At the r2SCAN level, Sc2NiPdP2 (Pmn21, No. 31) shows a ρ of 5.91 g cm⁻³, an energy relative to competing phases of 29 meV per atom, an E_coh of 5.21 eV/atom and a DOS at EF of 0.034 per eV per atom.

According to PBE, magnesiocoulsonite (MgV2O4) has a bulk modulus B of 170 GPa.